DFT results

Hartree-Fock gives a N-on-O substitution (3-fold site) in weberite-type Na2Te2O7 (1 of 28 replaced) a net spin moment of the cell of 1 μB and a largest spin moment on one atom of 0.719 μB.
r2SCAN meta-GGA predicts that a neutral vacant Ba site in BaSrMg2Si2 (P4mm) (supercell size: 24 atoms) has a density of states within about 0.4 eV of the Fermi level of 0.381 states/eV per atom.
r²SCAN+rVV10 predicts that a Ni-on-Pt substitution in YPt2Ge (P63/mmc) (1 of 16 replaced) has a density of states within about 0.4 eV of the Fermi level of 0.373 states/eV per atom.
DFT (PBEsol) gives CdZn6O7 (C2) a bulk modulus of 138 GPa.